With LAK, we obtain for interstitial F in a stack of amorphous HfO2 between TiN(001) electrodes (9.1 Å from the electrode's outer plane at interface 2, in the amorphous HfO2, 8.6×10¹³ per cm²) (remark: one site in one model; the defect moves or rebonds away from this site; includes a wider rearrangement of the stack; only one void was searched; not checked against measurements) a formation energy at the Fermi energy of the electrode, using the F₂ molecule as the chemical potential reference of -4.65 eV.